Calculated properties

compound; space group; method; mean atomic volume [Å3/atom]
cubic perovskite strontium lithium hydride; -; r2SCAN+rVV10; 11
AgPb₂Se₆; I4/mcm; r2SCAN+rVV10; 25